Calculated properties

anatase TiO2 with 1 Sr for Ti and 1 O vacancy in 12 formula units, lowest arrangement found, stress-free, space group P1, the ideal anatase cell's axes a ≤ b by r2SCAN+rVV10 (remark: this method missed its lab check; the anatase cell is partly reconstructed) -> soft phonon frequency for polarization along a 230 cm^-1, frequency of the soft mode polarized along b 59 cm^-1, polar soft-mode frequency ωSM along c 287 cm^-1, fraction of the a-axis ionic permittivity due to the soft mode 0.09, relative contribution of the soft mode to the lattice dielectric constant along b 0.14, Δε_soft/ε_ion along c 0.13
amorphous oxide with a metal composition of In:Ga:Zn = 1:3:2, H atom (neighbours Ga at 1.80 Å (which has 4 O), In at 2.04 Å (5 O), In at 2.25 Å (4 O); nearest O at 2.38 and 2.40 Å) at an O vacancy holding one H (charge +1; as H on metal; the missing O was bonded to 2 In and 1 Ga; nearest metals Ga at 1.8 Å, In at 2.1 Å, In at 2.2 Å, Ga at 3.1 Å and Ga at 3.2 Å) by HSE06 on r2SCAN geometries (remark: such values missed their lab check, which had only other elements; a learned potential made the glass) -> C_Q(²H) -0.033 MHz, electric field gradient asymmetry parameter 0.54